Within HSE06, V_O with NH added, near the amorphous HfO2/amorphous In3GaZn2O8 interface (in the amorphous In3GaZn2O8, 0.5 Å away from interface 1) (remark: one site in one model; a metastable level; the passivant doesn't stay bonded at the defect; includes a wider rearrangement of the stack; its depth differs with its charge; this method missed its lab check) is found to have a thermodynamic transition level ε(+2/+1) relative to the valence band maximum of amorphous In3GaZn2O8 of 1.25 eV.

O_i near the a-Al2O3/a-In3GaZn2O8 interface (a-Al2O3 side, 5.6 Å from interface 1, nearest neighbors 1 Al and 1 O (q = 0), 3 Al (q = -2)) was studied in TASK (remark: one site in one model; the same calculation in HSE06 missed its lab check), where its thermodynamic transition level ε(0/-2) relative to the valence band maximum of amorphous In3GaZn2O8 equals 0.88 eV.